Simulation summary

Crystal & Space group & Case & Functional & Remark & Result \\
\hline
Fe3Co3Pt4 & P3m1 & - & HSE12s & - & magnetic moment 1.8 Bohr magnetons per atom \\
AgCuMgI₄ & Aem2, No. 39 & - & GGA-PBEsol & - & directionally averaged hole effective mass (harmonic mean) 0.751 m₀; energy per atom referenced to the I4̄ atomic arrangement 1.937 meV atom⁻¹ \\
Ta₂BaSb₂O₁₁ & Cm, No. 8 & - & SevenNet-0 (machine-learned potential) & - & volume 17 Å³/atom \\
Zn₄Hg₃Te₇ & Cm, No. 8 & - & M05-2X & - & calculated bandgap energy 3.5 eV \\
HfRb₂Cl₄Br₂ & C2/m, No. 12 & - & DFT-LDA & doubtful & directionally averaged hole effective mass (harmonic mean) 1.046 m₀ \\
Rh₆TiHf & P4/mmm, No. 123 & +1.2% isotropic strain within the (001) plane & GGA-PBEsol & - & volume 14 Å³/atom \\
SnLi₂MgS₄ & P4̄2m, No. 111 & - & SOGGA & doubtful & electron effective mass 0.28 m₀ \\
VW3S4Te4 & P3m1 & - & rVV10 & - & magnetic moment 0.1 Bohr magnetons per atom \\